DFT results

PBEsol gives Fe6SnPb2Si3 (iron tin lead silicide) (space group P3m1) (at the lattice parameters of Fe6SnGe2Si3) a theoretical energy gap of 0.00 eV.

HSE06@PBE predicts that LaInSeTe (space group R3m) (at the lattice parameters of LaInSTe) has a theoretical energy gap of 0.60 eV.

LDA predicts that BeNi (space group Pm-3m) has a theoretical energy gap of 0.00 eV.

GLLB-SC gives GeY2Sb2Te7 (space group P3m1) (ε_biax = -1.5% in the (0001) plane) a theoretical energy gap of 0.94 eV.

HSE06 predicts that Mg3SbH3 (space group Pm-3m) has a theoretical energy gap of 2.17 eV.

revPBE gives BiNbTe2 (bismuth niobium telluride) (space group P-3m1) a theoretical energy gap of 0.00 eV.

WC gives Si5C3Ge2 (space group I-4m2) a theoretical energy gap of 0.00 eV.

PBE gives LuGaPAs (space group Pmm2) (-1.6% biaxial strain in the (010) plane) a theoretical energy gap of 0.18 eV.

HSEsol predicts that AsBNP (space group P3m1) has a theoretical energy gap of 0.00 eV.

LDA predicts that CuBiAsCl (space group R3m) (P = 2 GPa) has a theoretical energy gap of 0.47 eV.

LDA predicts that Mo4AlCP2 (space group P-3m1) has a theoretical energy gap of 0.00 eV.

RPBE predicts that Cr3MnSe4 (chromium manganese selenide) (space group P2/m) ([100] axis strained by +3.6%, remaining dimensions unchanged) has a theoretical energy gap of 0.00 eV.

LDA predicts that CaF2-type NiSi2 (+1.5% strain applied along the [001] axis) has a theoretical energy gap of 0.00 eV.

r2SCAN gives Lu3C2I (space group P-3m1) a theoretical energy gap of 0.70 eV.

In the lab, Si (Fd-3m) shows a band gap of 1.12 eV (diamond structure). LDA predicts that Si has a theoretical energy gap of 0.52 eV.

PBE+D3 gives PbSiP2 (space group R3m) (ε_biax = +0.8% in the (0001) plane) a theoretical energy gap of 0.25 eV.